Calculated properties

## Li2BaW2O8 [C2/c], wavelength: 589
HSE06 with independent particles results
optical absorption coefficient at 589 nm (HSE06 bands): 0 per μm
ion-clamped IPA dielectric constant computed on HSE06 bands: 3.02
Abbe number from the HSE06 band structure: 42.3